{"formula": "defect complex V_O + 2 H near the heterointerface of an amorphous La2O3 film on amorphous SiO2", "case": "at a depth of 6.0 Å in amorphous SiO2 from interface 1", "xc": "TASK", "remark": "one site in one model; shallow levels aren't counted", "only stable charge state within the gap of amorphous La2O3 [e]": 0.00}